wurtzite ZnO with Li on 4.17% of the cation sites and Y on 4.17% of the cation sites, stress-free, one quasi-random Zn44Li2Y2O48 cell, single domain | DFT-HSE06 (remark: not checked against measurements) | piezoelectric constant e33 1.38 C/m² | piezoelectric constant e31 -0.60 C/m² | piezoelectric constant e15 -0.43 C/m² | piezoelectric constant e31,f of a clamped film -1.34 C/m²
Ca-Ti co-doped wurtzite AlN with 16.7% Ca and 16.7% Ti on the cation sites, (0001) thin film under -1% biaxial strain, one quasirandom Al32Ca8Ti8N48 supercell, monodomain state | r²SCAN+rVV10 (remark: not checked against measurements) | piezoelectric constant e33 1.30 C/m² | piezoelectric constant e31 -0.66 C/m² | piezoelectric constant e15 -0.36 C/m² | piezoelectric constant e31,f of a clamped film -1.25 C/m²